Calculations on the removal of one surface atom as Si(g) on initially unpassivated 4H-SiC(11-20) with 29.8 nm⁻² adsorbed O (1.07 nm² slab cell) with r²SCAN+rVV10 (remark: not checked against measurements; a rebuilt layer, which a real surface needn't reach; an upper bound) yield a lowest-energy removal cost among the sites examined, any ligands taken off the surface of 12.15 eV. With RPBE//r²SCAN+rVV10, we obtain for the removal of one surface atom as IrBr(g) on Br-covered Ir(100) at a coverage of 10.2 Br atoms/nm², starting from the clean surface (1.18 nm² slab cell) (remark: not checked against measurements; an upper bound) a lowest-energy removal cost among the sites examined, any ligands taken off the surface of 4.76 eV. With rev-vdW-DF2//r²SCAN+rVV10, we obtain for the removal of one surface atom as GeO(g) on Ge(100)-(2×1) with each dimer capped by two H, one per atom, plus 3.1 adsorbed O per nm² (1.28 nm² slab cell) (remark: not checked against measurements; a rebuilt layer, which a real surface needn't reach; an upper bound) a lowest-energy removal cost among the sites examined, any ligands taken off the surface of 3.41 eV. Calculations on the removal of one surface atom as Nb(g) on O-covered Nb(110) at a coverage of 4.3 O atoms/nm², starting from the clean surface (0.92 nm² slab cell) with RPBE//r²SCAN+rVV10 (remark: not checked against measurements; an upper bound) yield a lowest-energy removal cost among the sites examined, any ligands taken off the surface of 7.08 eV. With HSE06//r²SCAN+rVV10, we obtain for the removal of one surface atom as NH3(g) on GaN(10-10) passivated by one OH on each outermost Ga and one H on each outermost N, with 6.1 HCl per nm² adsorbed (0.99 nm² slab cell) (remark: not checked against measurements; a rebuilt layer, which a real surface needn't reach; an upper bound) a lowest-energy removal cost among the sites examined, any ligands taken off the surface of 1.06 eV. With RPBE//r²SCAN+rVV10, we obtain for the removal of one surface atom as AlBr3(g) on initially bare α-Al2O3(1-102), after replacing 6.6 O per nm² by 2 Br each (1.22 nm² cell) (remark: not checked against measurements; a rebuilt layer, which a real surface needn't reach; an upper bound) a lowest-energy removal cost among the sites examined, any ligands taken off the surface of -0.13 eV. With RPBE//r²SCAN+rVV10, we obtain for the removal of one surface atom as AgO(g) on initially bare Ag(111), after adsorbing 1.2 O per nm² (0.86 nm² cell) (remark: not checked against measurements; an upper bound) a lowest-energy removal cost among the sites examined, any ligands taken off the surface of 3.27 eV. With r²SCAN+rVV10, we obtain for the removal of one surface atom as SiI2(g) on Si(110) with top-site H termination (one H per top Si atom) and 9.6 I per nm² substituted for H (1.25 nm² slab cell) (remark: not checked against measurements; a rebuilt layer, which a real surface needn't reach; an upper bound) a lowest-energy removal cost among the sites examined, any ligands taken off the surface of 3.15 eV. With rev-vdW-DF2//r²SCAN+rVV10, we obtain for the removal of one surface atom as HfBr4(g) on initially bare monoclinic HfO2(-111), after replacing 6.9 O per nm² by 2 Br each (1.31 nm² cell) (remark: not checked against measurements; a rebuilt layer, which a real surface needn't reach; an upper bound) a lowest-energy removal cost among the sites examined, any ligands taken off the surface of 0.34 eV. With RPBE//r²SCAN+rVV10, we obtain for the removal of one surface atom as GeH2(g) on initially bare Si0.5Ge0.5(100)-p(2×2) with buckled dimers after adsorption of 9.8 H per nm² (1.23 nm² slab cell) (remark: not checked against measurements; a rebuilt layer, which a real surface needn't reach; an upper bound; one random arrangement of the alloy) a lowest-energy removal cost among the sites examined, any ligands taken off the surface of 2.73 eV. Calculations on the removal of one surface atom as ZrF(g) on initially bare ZrN(100), after replacing 7.2 N per nm² by 3 F each (0.84 nm² cell) with RPBE//r²SCAN+rVV10 (remark: not checked against measurements; a rebuilt layer, which a real surface needn't reach; an upper bound; its electronic state is in doubt) yield a lowest-energy removal cost among the sites examined, any ligands taken off the surface of 4.19 eV. Calculations on the removal of one surface atom as CF(g) on diamond(100)-(2×1), with one H on each dimer atom, after replacing 4.0 H per nm² by F (1.01 nm² slab cell) with rev-vdW-DF2//r²SCAN+rVV10 (remark: not checked against measurements; an upper bound) yield a lowest-energy removal cost among the sites examined, any ligands taken off the surface of 9.16 eV. With HSE06//r²SCAN+rVV10, we obtain for the removal of one surface atom as InCl3(g) on initially bare amorphous InGaZnO4, after adsorbing 7.7 HCl per nm² (1.16 nm² cell) (remark: not checked against measurements; a rebuilt layer, which a real surface needn't reach; an upper bound; one patch of a glass that a learned potential made) a lowest-energy removal cost among the sites examined, any ligands taken off the surface of 3.00 eV. Calculations on the removal of one surface atom as H2O(g) on reconstructed clean β-Ga2O3(010) surface after adsorption of 10.2 HCl molecules per nm² (1.37 nm² slab cell) with rev-vdW-DF2//r²SCAN+rVV10 (remark: not checked against measurements; a rebuilt layer, which a real surface needn't reach; an upper bound) yield a lowest-energy removal cost among the sites examined, any ligands taken off the surface of 1.34 eV. Calculations on the removal of one surface atom as CuCl(g) on Cu2O(111) (initially clean) + 9.7 HCl(ads) per nm² (1.24 nm² slab cell) with HSE06//r²SCAN+rVV10 (remark: not checked against measurements; a rebuilt layer, which a real surface needn't reach; an upper bound) yield a lowest-energy removal cost among the sites examined, any ligands taken off the surface of 2.08 eV. Calculations on the removal of one surface atom as AuF(g) on initially bare Au(100), after adsorbing 0.7 F per nm² (1.34 nm² cell) with RPBE//r²SCAN+rVV10 (remark: not checked against measurements; an upper bound) yield a lowest-energy removal cost among the sites examined, any ligands taken off the surface of 2.42 eV.